Computed values

compound  theory  remark  result
a single C adatom on Fe(100)  transition-state theory on RPBE  the same calculation in r2SCAN+rVV10 missed its lab check on barriers; the prefactor is assumed, and may be tenfold off  rate constant k_hop(25 °C) per path, easiest direction 1.4e-08 s⁻¹; rate constant k_hop(100 °C) per path, easiest direction 0.00024 s⁻¹; rate constant k_hop(250 °C) per path, easiest direction 18 s⁻¹; rate constant k_hop(400 °C) per path, easiest direction 10000 s⁻¹
Pb adatom on single-layer 1T-PtSe₂  transition-state theory on PBEsol with r2SCAN+rVV10's prefactor  the same calculation in r2SCAN+rVV10 missed its lab check on barriers; only a scale, as the barrier is under 3 kT  rate constant k_hop(400 °C) per path, easiest direction 8.3e+10 s⁻¹
isolated Pd adatom on clean β-Si₃N₄(0001)  transition-state theory on r2SCAN+rVV10  this method missed its lab check on barriers; the surface is metastable, as it has a lower form  rate constant k_hop(25 °C) per path, easiest direction 1.4e-24 s⁻¹; rate constant k_hop(100 °C) per path, easiest direction 3.4e-17 s⁻¹; rate constant k_hop(250 °C) per path, easiest direction 9e-09 s⁻¹; rate constant k_hop(400 °C) per path, easiest direction 0.00042 s⁻¹
a single Mg adatom on Mo(100)  transition-state theory on RPBE with PBEsol's prefactor  the same calculation in r2SCAN+rVV10 missed its lab check on barriers; the program warned about an electronic state  rate constant k_hop(25 °C) per path, easiest direction 200000 s⁻¹; rate constant k_hop(100 °C) per path, easiest direction 6.4e+06 s⁻¹; rate constant k_hop(250 °C) per path, easiest direction 3.3e+08 s⁻¹; rate constant k_hop(400 °C) per path, easiest direction 2.9e+09 s⁻¹
isolated Ru adatom on Pt(111) under 1.5% biaxial compressive strain  transition-state theory on RPBE with r2SCAN+rVV10's prefactor  not checked against measurements  rate constant k_hop(25 °C) per path, easiest direction 1.1e+09 s⁻¹; rate constant k_hop(100 °C) per path, easiest direction 5.1e+09 s⁻¹; rate constant k_hop(250 °C) per path, easiest direction 3e+10 s⁻¹; rate constant k_hop(400 °C) per path, easiest direction 8.2e+10 s⁻¹
Pd adatom on single-layer 1T-SnS₂  transition-state theory on rev-vdW-DF2 with r2SCAN+rVV10's prefactor  the same calculation in r2SCAN+rVV10 missed its lab check on barriers  rate constant k_hop(25 °C) per path, easiest direction 0.0035 s⁻¹; rate constant k_hop(100 °C) per path, easiest direction 4.3 s⁻¹; rate constant k_hop(250 °C) per path, easiest direction 14000 s⁻¹; rate constant k_hop(400 °C) per path, easiest direction 1.3e+06 s⁻¹
one adsorbed B atom on an Ta(100) substrate  transition-state theory on PBEsol with r2SCAN+rVV10's prefactor  the same calculation in r2SCAN+rVV10 missed its lab check on barriers  rate constant k_hop(25 °C) per path, easiest direction 1.2e-23 s⁻¹; rate constant k_hop(100 °C) per path, easiest direction 2.1e-16 s⁻¹; rate constant k_hop(250 °C) per path, easiest direction 3.8e-08 s⁻¹; rate constant k_hop(400 °C) per path, easiest direction 0.0015 s⁻¹
one adsorbed Bi atom on an Nb(110) substrate  transition-state theory on RPBE with r2SCAN+rVV10's prefactor  the same calculation in r2SCAN+rVV10 missed its lab check on barriers  rate constant k_hop(25 °C) per path, easiest direction 1.8e+07 s⁻¹; rate constant k_hop(100 °C) per path, easiest direction 1.6e+08 s⁻¹; rate constant k_hop(250 °C) per path, easiest direction 2.1e+09 s⁻¹; rate constant k_hop(400 °C) per path, easiest direction 8.5e+09 s⁻¹
lone Sn adatom on Ti-terminated TiN(111) with nothing else adsorbed  transition-state theory on RPBE with rev-vdW-DF2's prefactor  the same calculation in r2SCAN+rVV10 missed its lab check on barriers; the program warned about an electronic state; the slab's magnetism may be an artefact  rate constant k_hop(25 °C) per path, easiest direction 2.7e+10 s⁻¹; rate constant k_hop(100 °C) per path, easiest direction 6e+10 s⁻¹
S/RuAl(110) (single adatom, bare surface)  transition-state theory on r2SCAN+rVV10 with rev-vdW-DF2's prefactor  this method missed its lab check on barriers; the program warned about an electronic state; the slab's magnetism may be an artefact  rate constant k_hop(25 °C) per path, easiest direction 2.0 s⁻¹; rate constant k_hop(100 °C) per path, easiest direction 590 s⁻¹; rate constant k_hop(250 °C) per path, easiest direction 390000 s⁻¹; rate constant k_hop(400 °C) per path, easiest direction 1.4e+07 s⁻¹
a single P adatom on Zr(0001)  transition-state theory on RPBE with PBEsol's prefactor  the same calculation in r2SCAN+rVV10 missed its lab check on barriers; the program warned about an electronic state; the slab's magnetism may be an artefact  rate constant k_hop(25 °C) per path, easiest direction 1.9e+10 s⁻¹; rate constant k_hop(100 °C) per path, easiest direction 6.1e+10 s⁻¹; rate constant k_hop(250 °C) per path, easiest direction 2.3e+11 s⁻¹
adsorbed Mg monomer on Ge(100)-(2×1) with one H at each end of every surface dimer  transition-state theory on r2SCAN+rVV10  this method missed its lab check on barriers  rate constant k_hop(25 °C) per path, easiest direction 3e+09 s⁻¹; rate constant k_hop(100 °C) per path, easiest direction 1.3e+10 s⁻¹; rate constant k_hop(250 °C) per path, easiest direction 6.6e+10 s⁻¹; rate constant k_hop(400 °C) per path, easiest direction 1.6e+11 s⁻¹
a single H adatom on Ag(100)  transition-state theory on PBEsol with r2SCAN+rVV10's prefactor  the same calculation in r2SCAN+rVV10 missed its lab check on barriers; only a scale, as the barrier is under 3 kT  rate constant k_hop(250 °C) per path, easiest direction 7.5e+10 s⁻¹; rate constant k_hop(400 °C) per path, easiest direction 1.6e+11 s⁻¹
single W adatom on one layer of pseudomorphic Ru on Ir(111)  transition-state theory on r2SCAN+rVV10  not checked against measurements; the program warned about an electronic state; the added element's arrangement is assumed  rate constant k_hop(25 °C) per path, easiest direction 27 s⁻¹; rate constant k_hop(100 °C) per path, easiest direction 4300 s⁻¹; rate constant k_hop(250 °C) per path, easiest direction 1.4e+06 s⁻¹; rate constant k_hop(400 °C) per path, easiest direction 3.3e+07 s⁻¹
Ge/InP(110) (single adatom, bare surface)  transition-state theory on r2SCAN+rVV10  this method missed its lab check on barriers  rate constant k_hop(25 °C) per path, easiest direction 2.4e+06 s⁻¹; rate constant k_hop(100 °C) per path, easiest direction 4e+07 s⁻¹; rate constant k_hop(250 °C) per path, easiest direction 1e+09 s⁻¹; rate constant k_hop(400 °C) per path, easiest direction 5.9e+09 s⁻¹
one adsorbed Hf atom on an Rh(110) substrate  transition-state theory on r2SCAN+rVV10 with PBEsol's prefactor  this method missed its lab check on barriers; the adatom is metastable, as it's lower once it enters or rearranges the surface; the slab's magnetism may be an artefact  rate constant k_hop(25 °C) per path, easiest direction 8.5e+07 s⁻¹; rate constant k_hop(100 °C) per path, easiest direction 5.8e+08 s⁻¹; rate constant k_hop(250 °C) per path, easiest direction 5.2e+09 s⁻¹; rate constant k_hop(400 °C) per path, easiest direction 1.7e+10 s⁻¹